Simulation summary

Formula; System; Functional; Remark; BH [GPa]; Arithmetic mean of the Voigt and Reuss shear moduli [GPa]
P42/nmc-phase HfO2 with 12.5% V cation substitution compensated by vacancies on 3.12% of the cation sites; stress-free, one quasi-random Hf27V4O64 cell; r2SCAN+rVV10; "not checked against measurements; the tetragonal cell is distorted, and is tetragonal only on average"; 182; 58
Pca2₁ HfO2 with 18.8% Sb on cation sites, compensated by vacancies on 4.69% of O sites; stress-free, one quasi-random Hf26Sb6O61 cell; PBEsol; not checked against measurements; 152; 77
monoclinic (P21/c) HfO2 with La on 6.25% of the cation sites, Al on 6.25% of the cation sites and compensating vacancies on 3.12% of the O sites; stress-free, one quasi-random Hf28La2Al2O62 cell; r2SCAN+rVV10; not checked against measurements; 169; 79
t-phase HfO2 (space group P42/nmc) with 12.5 cation% Sc and 12.5 cation% Ta; stress-free, one quasi-random Hf24Sc4Ta4O64 cell; r2SCAN+rVV10; "not checked against measurements; the tetragonal cell is distorted, and is tetragonal only on average"; 189; 61
Ge-doped m-HfO2 (P21/c), 18.8 cat% Ge; stress-free, one quasi-random Hf26Ge6O64 cell; r2SCAN+rVV10; "not checked against measurements; the monoclinic phase is strongly distorted"; 198; 85
orthorhombic (oIII, Pca2_1) Hf0.5Zr0.5O2 with 3.12% of its oxygen sites left vacant without charge compensation; stress-free, one quasi-random Hf16Zr16O62 cell; r2SCAN; not checked against measurements; 207; 110
polar orthorhombic (Pca21) HfO2 with W on 6.25% of the cation sites and compensating vacancies on 3.12% of the cation sites; stress-free, one quasi-random Hf29W2O64 cell; HSE06; not checked against measurements; 148; 97
Pca2₁ HfO2 with 6.25% Al on cation sites, compensated by vacancies on 1.56% of O sites; stress-free, one quasi-random Hf30Al2O63 cell; r2SCAN; not checked against measurements; 199; 94
tetragonal (P42/nmc) ZrO2 with Mg on 3.12% of the cation sites and W on 3.12% of the cation sites; stress-free, one quasi-random Zr30MgWO64 cell; r2SCAN+rVV10; not checked against measurements; 178; 64
polar Pca2₁ phase of HfO2 with 3.12 cat.% Gd and 3.12 cat.% Nb; stress-free, one quasi-random Hf30GdNbO64 cell; r2SCAN+rVV10; not checked against measurements; 223; 118
polar Pca2₁ phase of HfO2 with 6.25 cat.% Y and 6.25 cat.% Ta; stress-free, one quasi-random Hf28Y2Ta2O64 cell; r2SCAN; not checked against measurements; 215; 114
ZrO2 (Pca2₁) doped with Ce at 18.8% of the cation sublattice; stress-free, one quasi-random Zr26Ce6O64 cell; r2SCAN+rVV10; not checked against measurements; 210; 93